Simulation summary

Formula & System & Theory & Remark & Result \\
\hline
Mo(110)-(2×1) with 0.5 ML of O in threefold hollow sites & surface Mo atom (bonded to O and 10 Mo, and to 2 F of the adsorbate; 1.1 Å below the adsorbate-free surface's top heavy atom) beside intact adsorbed MoF6, adsorption density 0.89 nm⁻² & r2SCAN+rVV10 & partly dissociated, with a bond stretched by over 18%; at best metastable, as a reacted form is lower; a bond of the surface opens & bonded Mo–O distance 2.07 Å; shortest Mo–Mo bond length 2.62 Å; longest Mo–Mo bond 3.17 Å; shortest surface–adsorbate Mo–F distance 2.19 Å; distance from Mo to its farthest bonded F neighbour in the adsorbate 2.34 Å \\
Si(100)-(2×1), with one OH and one H on each dimer, and every OH on the same side of the row & Mo atom (bonded to 2 O and 2 Cl, and to O of the surface) of intact adsorbed MoO2Cl2, coverage 0.85 per nm² & r2SCAN+rVV10 & at best metastable, as a reacted form is lower & bonded Mo–O distance 1.69 Å; smallest bonded Mo–Cl distance 2.27 Å; longest Mo–Cl bond length 2.32 Å; adsorbate–surface Mo–O bond length 2.26 Å; z coordinate relative to the highest non-hydrogen atom of the slab without adsorbate 1.1 Å \\
clean NiAl(110) & Mo atom (bonded to O and 4 Cl, and to Ni of the surface) of intact adsorbed MoOCl4, adsorption density 1.08 nm⁻² & r2SCAN+rVV10 & may be in another magnetic state; at best metastable, as a reacted form is lower & bonded Mo–O distance 1.80 Å; smallest bonded Mo–Cl distance 2.30 Å; longest Mo–Cl bond length 2.68 Å; adsorbate–surface Mo–Ni bond length 2.61 Å; z coordinate relative to the highest non-hydrogen atom of the slab without adsorbate 2.3 Å \\
hydroxylated ($\bar{1}$11) face of monoclinic-phase HfO$_{2}$ bearing 2.3 terminal and 2.3 bridging OH groups per square nanometer & Mo atom (in Cl3MoO; bonded to O and 3 Cl, and to 2 O of the surface) of the adsorbed product of the step O-H* + MoOCl4 → O-MoOCl3* + HCl, adsorption density 0.76 nm⁻² & r2SCAN+rVV10 & the product may have lower forms & bonded Mo–O distance 1.67 Å; smallest bonded Mo–Cl distance 2.34 Å; longest Mo–Cl bond length 2.56 Å; shortest Mo(adsorbate)–O(surface) bond length 1.71 Å; longest Mo–O bond length to the surface 2.25 Å; z coordinate relative to the highest non-hydrogen atom of the slab without adsorbate 1.1 Å \\
amorphous SiO2 with 4.1 F per nm² & Mo atom (in Cl3MoO; bonded to O and 3 Cl, and to O of the surface) of reacted MoOCl4 (split into Cl3MoO (on O) and Cl (on Si)), coverage 0.69 per nm² & r2SCAN+rVV10 & one small patch, and a learned potential made the glass; the surface is metastable, as it has a lower form; other products may be lower & bonded Mo–O distance 1.65 Å; smallest bonded Mo–Cl distance 2.28 Å; longest Mo–Cl bond length 2.31 Å; adsorbate–surface Mo–O bond length 1.88 Å; z coordinate relative to the highest non-hydrogen atom of the slab without adsorbate 1.1 Å \\
pristine (0001) facet of α-phase Al$_{2}$O$_{3}$ & Mo atom (bonded to O and 4 Cl, and to O of the surface) of intact adsorbed MoOCl4, adsorption density 0.73 nm⁻² & r2SCAN+rVV10 & partly dissociated, with a bond stretched by over 18%; a bond of the surface opens & bonded Mo–O distance 1.72 Å; smallest bonded Mo–Cl distance 2.26 Å; longest Mo–Cl bond length 2.85 Å; adsorbate–surface Mo–O bond length 1.79 Å; z coordinate relative to the highest non-hydrogen atom of the slab without adsorbate 2.5 Å \\